Simulation summary

DFT-r2SCAN run on ScAlN2 in Pna21 finished: mean atomic volume = 12.1 Å³/atom
Stillinger-Weber (force field) run on tetragonal Hg4ZnTe5 in I-4m2, biaxially strained by +2.25% in the (110) plane finished: mean atomic volume = 33.1 Å³/atom
DFT (LDA) run on trigonal Hg2SSe in P3m1, +0.5% uniaxial strain parallel to [0001] finished: mean atomic volume = 26.5 Å³/atom
PET-OMat-S (machine-learned potential) run on orthorhombic Sn3Ge2C in Imm2 finished: mean atomic volume = 24.6 Å³/atom
PET-OMat-S+D3(BJ) (machine-learned potential) run on trigonal In3GaSe3S in P3m1, at 2 gigapascals finished: mean atomic volume = 25.7 Å³/atom
DFT-r2SCAN run on hexagonal SbS in P63/mmc finished: mean atomic volume = 22.6 Å³/atom
MACE-MPA-0+D3(BJ) (machine-learned potential) run on monoclinic Zn3Bi2S2Cl8 in C2/m finished: mean atomic volume = 23.7 Å³/atom
SevenNet-0 (machine-learned potential) run on cubic SrPbTi2O6 in Fm-3m finished: mean atomic volume = 12.4 Å³/atom